At the DFT (LDA) level, PtNiCoAl3 [P4mm, no. 99] shows a volume per atom of 12.2 Å³ per atom.